Simulation summary

Q: What does B3LYP-D3(BJ) saddle energies with OrbMol vibrations in Eyring rates give for HF with added CF₃CO₂H (3000 Pa, 235 °C) (remark: the pressure is the additive's, beside 1,000 Pa of HF)?
A: The ratio of additive-assisted to total nitride etch rate is 0.97 and the decimal logarithm of the selectivity in favour of nitride is 4.47.

Q: What does B3LYP-D3(BJ) saddle energies with OrbMol vibrations in Eyring rates give for HF with CC(F)(F)C(=O)O at 250 °C and 10000 Pa (remark: the pressure is the additive's, beside 1,000 Pa of HF)?
A: The ratio of additive-assisted to total nitride etch rate is 0.94 and the decimal logarithm of the selectivity in favour of nitride is 4.03.